DFT results

r2SCAN on r2SCAN+rVV10 geometries run on dried amorphous SiO2, with strained, exposed Si and 1.4 free OH per nm², C atom (in C8H11O2Si; bonded to 3 H and O; one of 2 alike) of reacted SiPh(OMe)3 (split into C8H11O2Si (on O) and CH3O (on Si)), coverage 0.69 per nm² (remark: one small patch, and a learned potential made the glass; the surface is metastable, as it has a lower form; other products may be lower) finished: Bader effective charge of carbon in the ground state = 0.48 e, q_Bader(C) with the core hole (hole charge included) = -0.58 e, number of electrons gained by the adsorbate on core-hole formation from Bader analysis, which overestimates the charge transfer = 0.07, peak-to-peak variation of the initial-state carbon 1s shift among like atoms = 0.11 eV
r2SCAN+rVV10 run on HfO2 in the amorphous state, reaction Hf-O + H2 → Hf-H + H-O of one molecule with one Hf-O bond, one representative bond of length 2.17 Å between the attacked Hf (bound to 7 O) and the departing O (bound to 4 Hf, at 101°, 106° and 130° to the bond) (remark: a learned potential made the glass; other bonds change too; the attacked bond doesn't fully break) finished: reaction-energy zero-point correction ΔZPE (free gas and pristine glass as reference) = 0.25 eV